First-principles data

According to HSE12+SOC, a (10$\bar{1}$0)-oriented surface of PbSe (P6$_3$/mmc) (10.9 Å thin film) has an ionization energy of 4.91 eV.